Ge [Fd-3m], Sb on Ge's site at the extrinsic stacking fault on (111), charge 0, with its carrier, as in a heavily doped crystal
functional: r²SCAN (VASP)
V_rel (far from the fault): 18.0 Å3

wurtzite GaN [P63mc], interstitial Al atom, in the lowest-energy configuration along its migration path
functional: HSE06
remark: a rival form or path lies close; not checked against measurements
Ω_rel for q = +1 with E_F at the valence-band maximum: 17.6 Å3
Ω_rel for q = +1 with E_F at the conduction-band minimum: 23.7 Å3

θ-TaN [P-6m2], Sb substitutional on Ta
functional: PBEsol
remark: a doubtful electronic state; not checked against measurements
relaxation volume ΔV_rel: 4.7 Å3
slope of the defect formation energy versus biaxial strain in the (001) plane (tensile positive): -88 meV/%
slope of defect formation energy vs. axial tensile strain, uniaxial stress in the [100] direction: -31 meV/%

rock-salt TiN [Fm-3m], Mo on Ti's site
functional: PBEsol
remark: not checked against measurements
relaxation volume ΔV_rel: 1.0 Å3
slope of the defect formation energy versus biaxial strain in the (001) plane (tensile positive): -30 meV/%
slope of defect formation energy vs. axial tensile strain, uniaxial stress in the [100] direction: -13 meV/%

zinc-blende InP [F-43m], pair made of a Sn substitutional on In and an In-site vacancy, in the lowest-energy configuration along its migration path
functional: PBEsol
remark: the same calculation in r2SCAN missed its lab check
Ω_rel for q = -2 with E_F at the valence-band maximum: -28.1 Å3
Ω_rel for q = -2 with E_F at the conduction-band minimum: -53.8 Å3

diamond cubic Si, interstitial Sc atom, most favourable atomic arrangement for each defect charge
functional: r2SCAN
remark: the spin is unsure
relaxation volume ΔV_rel of the 0 charge state: 11.2 Å3
formation energy sensitivity to equibiaxial tensile strain in the (001) plane for the defect with charge 0, ∂E_form/∂ε: -86 meV/%
strain derivative of the defect formation energy under uniaxial tension along [110], charge state 0: -40 meV/%

4H-SiC [P63mc], B substitutional on C, most favourable atomic arrangement for each defect charge
functional: DD-r²SCAN
remark: not checked against measurements
Ω_rel for q = -1 with E_F at the valence-band maximum: 5.3 Å3
Ω_rel for q = -1 with E_F at the conduction-band minimum: 4.8 Å3
∂E^f/∂ε_biax, (001) plane, tensile ε > 0, q = -1, E_F = VBM: -109 meV/%
strain derivative of the defect formation energy under uniaxial tension along [100], charge state -1, Fermi level at the VBM: -43 meV/%

fcc Al, interstitial O atom, in the lowest-energy configuration along its migration path
functional: r2SCAN
remark: the same calculation in PBEsol missed its lab check
relaxation volume ΔV_rel: 9.5 Å3